Calculated properties

At the DFT (LDA) level, Fe4 Se1 Te3 [P4mm, no. 99] (-1.5% uniaxial strain along [100]) shows a density of states within about 0.2 eV of the Fermi level of 0.670 states/eV per atom, a spin polarisation near the Fermi level of 18.00 % and a largest spin moment on one atom of 2.306 μB.
At the DFT-r2SCAN level, Mn1 Ru1 Se4 [Cmmm, no. 65] shows a density of states within about 0.2 eV of the Fermi level of 0.696 states/eV per atom, a spin polarisation near the Fermi level of 23.06 % and a largest spin moment on one atom of 3.471 μB.
According to DFT-PBE, Co1 Cu1 Sc2 V2 [P4/mmm, no. 123] has a density of states within about 0.2 eV of the Fermi level of 0.749 states/eV per atom, a spin polarisation near the Fermi level of 5.25 % and a largest spin moment on one atom of 0.747 μB.
According to revTPSS, Ge1 Si1 Ta1 Ti1 [Pmmm, no. 47] (-1% biaxial strain in the (010) plane) has a density of states within about 0.2 eV of the Fermi level of 0.456 states/eV per atom.
According to DFT-PBEsol, MnAu2 [I4/mmm] (+3% biaxial strain in the (001) plane, other dimensions held) has a density of states within about 0.2 eV of the Fermi level of 0.349 states/eV per atom, a mean Fermi velocity of 7.693 10⁵ m/s, a spin polarisation near the Fermi level of -7.51 %, a largest spin moment on one atom of 3.800 μB, an energy relative to the unstrained cell of 25.18 meV/atom and a mean in-plane stress, positive in tension of 7.799 GPa. In the lab, unstrained MnAu2 (CaC2 type, I4/mmm) shows an ordered moment of 3 μB (for Mn).
According to DFT-PBEsol, Cu1 Ni2 Sn1 [F$\bar{4}$3m, no. 216] (at 6 GPa) has a density of states within about 0.2 eV of the Fermi level of 0.539 states/eV per atom and a mean Fermi velocity of 6.270 10⁵ m/s.
According to DFT-PBEsol, α-elemental gallium has a density of states within about 0.2 eV of the Fermi level of 0.228 states/eV per atom.
At the r2SCAN+rVV10 level, As1 B1 Ga1 N1 [P3m1, no. 156] shows a density of states within about 0.2 eV of the Fermi level of 0.204 states/eV per atom and a mean Fermi velocity of 10.44 10⁵ m/s.